| Compound | Space group | Functional | Nearest neighbours (Dy–O) [Å] | Nearest neighbours (Pm–O) [Å] | Nearest neighbours (Dy–Se) [Å] |
|---|---|---|---|---|---|
| DyO₂PmSe | No. 11 | DFT (r2SCAN) | 2.20 | 2.29 | 2.97 |